Computed values

SiGeC4N8 (space group P-43m) by TPSS (remark: doubtful: the cell and its end members may not have kept one structure) => energy of mixing from SiC2N4 and GeC2N4 in the Pn-3m structure -0.172 meV/atom